Calculated properties

1. gas-phase dissociative electron attachment e⁻ + WOCl4(SMe2) → WOCl4⁻ + Me2S: B2GP-PLYP-D3(BJ)//ωB97X-D3(BJ) (remark: not checked against measurements) thermodynamic threshold energy at 0 K -2.63 eV
2. Ru_6/O-TiN(111) (full O layer on the next N sites), no chemical reaction with the support: RPBE (remark: the same calculation in r2SCAN+rVV10 missed its lab check; an idealized termination) energy of the heaped or upright form less the flat-lying form -2.99 eV
3. amorphous multicomponent oxide with In, Ga and Zn cations in a mole ratio of 1:3:6, Zn atom (bonded to 4 O; 3.39 Å from the defect) at an O vacancy (charge 0; the missing O was bonded to 2 Ga and 2 Zn; nearest metals Ga at 1.4 Å, Ga at 1.6 Å, Zn at 2.1 Å, Zn at 2.5 Å and Zn at 3.3 Å): LAK on r²SCAN geometries (remark: such values missed their lab check; a learned potential made the glass) ⁶⁷Zn quadrupole coupling constant (C_Q) 25.3 MHz
4. reaction CoOBr(g) + e⁻ → CoBr⁺(g) + O⁻(g) + e⁻: B2GP-PLYP-D3(BJ)//ωB97X-D3(BJ) (remark: not checked against measurements) thermodynamic threshold energy at 0 K 11.55 eV
5. TaN (space group P-6m2), free-standing 0.61 nm diameter [2-1-10] nanowire, 8 atoms per repeat, as Ta4N4: RPBE on rescaled r²SCAN geometries maximum atomic magnetic moment 0.32 Bohr magnetons, minimum local magnetic moment (negative if antiparallel to the largest) -0.32 Bohr magnetons, signed sum of atomic magnetic moments in the 8-atom cell 0.00 Bohr magnetons
6. low-density non-crystalline InGaZnO₄ (mass density 4.75 g/cm³), O atom (bonded to 2 Ga and 1 Zn; 2.82 Å from the defect) at interstitial H (charge +1; as a hydroxyl; nearest metals Ga at 2.4 Å, Zn at 2.5 Å, Zn at 2.7 Å, Zn at 2.7 Å and Zn at 3.2 Å): LAK on r²SCAN geometries (remark: such values missed their lab check; a learned potential made the glass) ¹⁷O quadrupole coupling constant (C_Q) 4.68 MHz
7. the reaction Al(CH3CH(CH2)CH3)* + H* → Al* + CH3CH(CH3)CH3* on Al-terminated RuAl(100): harmonic transition-state theory on optB88-vdW//rev-vdW-DF2 (remark: the same calculation in rev-vdW-DF2 missed its lab check on barriers) log10 of the reverse rate constant in s⁻¹ at 300 °C, per site at unit coverages -2.1
8. freestanding Hf₀.₅Zr₀.₅O₂ membrane with (1̄11) faces and 5 cation layers, derived from the monoclinic P21/c polymorph, layered Hf/Zr ordering, 4 adsorbed HF per face, 44 Å² surface cell: r²SCAN+rVV10 (remark: not checked against measurements; sensitive to the arrangement of H; the k-mesh can miss a band edge) ionisation energy on the higher-vacuum-level side 6.86 eV, IE (lower-E_vac face) 6.76 eV, electron affinity E_ea of the termination with the higher vacuum energy 2.51 eV, EA (lower-vacuum-level face) 2.41 eV, computed electronic band gap (counting any surface states) 4.35 eV
9. PtSi (space group Pnma), Ge on Pt's site: DFT-PBEsol (remark: not checked against measurements; the crystal distorts easily, so it may depend on the cell) E_f − E_f,min for Ge sites, Pt-rich limit bounded by zero native defect formation energy 2.93 eV, E_f − E_f,min for Ge sites, Si-rich limit bounded by zero native defect formation energy 1.01 eV, ΔE_f relative to the most stable Ge site (midpoint chemical potentials) 1.97 eV
10. a-TiO₂ (4.1 OH/nm²), reaction Ru(tmm)(CO)3 → Ru(tmm)(CO)2* + CO (Ru(tmm)(CO)3 = tricarbonyl(trimethylenemethane)ruthenium) at a full inhibitor layer of (dimethylamino)trimethylsilane (bound by SiMe3(NMe2) + H* → SiC3H9* + C2H7N; 3.4 per nm²), less one molecule per cell,, 1.46 nm² surface unit cell, gas-phase pressure of 10 Pa: transition-state theory on rev-vdW-DF2//r²SCAN+rVV10 (remark: not checked against measurements; one patch of a glass that a learned potential made; with estimated vibrations) log10 of the first-order rate constant for reaction of the adsorbed species, in s⁻¹, at 250 °C -4.1
11. the reaction Ru(acac)3(g) + 3/2 SiH4(g) → Ru(s) + 3/2 SiH3OC(CH3)(CHC(CH3)(O))(g) + 3 C2H4(g) + 3/2 CO2(g), acac: acetylacetonate: r²SCAN+rVV10//rev-vdW-DF2 (remark: this method missed its lab check, putting depositions too far uphill) E_elec(products) − E_elec(reactants) 1.16 eV, free energy of reaction, ΔG_r, at 200 °C and a partial pressure of 1 bar for each gas -1.73 eV, free energy of reaction, ΔG_r, at 300 °C and a partial pressure of 1 bar for each gas -2.30 eV, free energy of reaction, ΔG_r, at 400 °C and a partial pressure of 1 bar for each gas -2.87 eV
12. one added water molecule (whole or as two hydroxyls) in amorphous In-Ga-Zn oxide (In:Ga:Zn = 3:1:2), at a site beside a void where it rests at charge 0 as two hydroxyls, with O bonded to Zn at 1.90 Å, Zn at 1.96 Å, and O bonded to Zn at 1.93 Å, Zn at 2.04 Å, Zn at 2.13 Å, Fermi level at the conduction band minimum, against water vapour: HSE06 (relaxed in HSE06) (remark: a learned potential made the glass; not checked against measurements, and a related check on crystals missed; without dispersion; one site in one model; includes a lasting rearrangement of the glass) defect formation energy E^f[X^q] for q = 0 -1.66 eV
13. RhAl (space group Pm3̄m, #221), Mg_Al center: RPBE (remark: not checked against measurements) E_f − E_f,min for Mg sites, Rh-rich limit bounded by zero native defect formation energy 0.00 eV, E_f − E_f,min for Mg sites, Al-rich limit bounded by zero native defect formation energy 0.00 eV, ΔE_f relative to the most stable Mg site (midpoint chemical potentials) 0.00 eV
14. gas-phase reaction Zr(NEtMe)(OMe)3 → Zr(NEtMe)(OMe)2 + OMe: PBE0-D3(BJ) d(Zr-O) to the leaving ligand in the reactant 1.932 Å, Σ(Wiberg-Mayer bond orders) to the leaving ligand 0.93, compliance-based force constant of the bond that breaks 359 N/m, QTAIM charge of the leaving ligand in the reactant -0.67 e, non-ZPE-corrected dissociation energy to fragments in their unrelaxed geometries 496 kJ/mol
15. amorphous In-Zn oxide (In:Zn = 1:1), 10 non-hydroxyl O atoms (those within 4 Å of the defect) at interstitial H (charge -1; as a hydroxyl; nearest metals Zn at 2.5 Å, Zn at 2.5 Å, Zn at 2.6 Å, In at 2.6 Å and In at 2.6 Å): DFT-r2SCAN (remark: not checked against measurements; a learned potential made the glass; metals trap two of the electrons, and in HSE06 such forms are almost never as stable as charge +1; without the cell's charged background, about 0.2 eV higher per unit of positive charge) average initial-state O 1s core-level binding energy shift relative to the same atoms in the defect-free structure 0.00 eV
16. Si₀.₅Ge₀.₅(100)-(2×1) with the single dangling bond of every dimer atom passivated by H, loss peak (mostly the Ge-H stretch of GeH bonded to Ge and two Si) in the infrared difference spectrum (after less before, reacting groups only, field normal to the surface, 20 cm-1 line width) of the step Si-H* + Hf(NMe2)4 → Si-Hf(NMe2)3* + HNMe2, 1.2 nm² per periodic cell: r²SCAN+rVV10 (remark: not checked against measurements; this method's intensities are noisy on Si and Ge, and weak ones by twofold or more; one random arrangement of the alloy; the product may have lower forms) infrared (IR) absorption intensity lost per simulation cell, as for one line of the same height 46 km/mol